Task: estimate the ωB97M-V/SMD//B3LYP-D4 result for the second transition state for hydrolysis of the Al–As bond in the AlAs cluster model Al(OH)2(H2O)-AsH2 in water (3 further explicit waters, in pure water, hydrolysis; at this point: H transfer).
Answer: intrinsic atomic orbital charge on the central Al 1.51 e and intrinsic atomic orbital charge on the leaving As -0.47 e